Calculated properties

We ran r2SCAN on the niobium vanadium boride NbVB2 in Amm2 and found that its formation energy is -0.8 eV per atom.
When the cesium lanthanum indium iodide CsLaIn4I8 in P1 is calculated with DD-RSH-CAM with spin-orbit coupling, the calculated energy gap is 2.9 eV.
We ran r2SCAN on the (0001) surface of K2Na5F in P-3m1 and found that its surface energy per unit area is 0.2 J/m2.
Measurements on Ge3N4 (γ, Fd-3m) find a bulk modulus of 296 GPa. When Ge3N4 in I-43d is calculated with r2SCAN, the B_0 is 206 GPa.
When the strontium iron oxide SrFe2O4 in P21 (element: Fe) is calculated with PBEsol+U+V, the average linear-response Hubbard U is 6.24 eV, the mean linear-response V (metal–ligand) is 1.47 eV and the d-orbital contribution to the valence band maximum from PBEsol+U+V is 15 %.
We ran r2SCAN on intermetallic Ti2TaRe3 in P-3m1 and found that its mean atomic volume is 15 Å³ per atom.
When Be2Al8SiO16 in R3m is calculated with r2SCAN, the mean atomic volume is 9 Å³ per atom.
When Lu9Fe5C9 in P21/m is calculated with r2SCAN, the density is 9.88 g/cc, the energy above the convex hull of competing phases is 60 meV atom⁻¹, the cohesive energy (E_coh) is 6.02 eV per atom and the DOS(E_F) is 0.26 per eV per atom.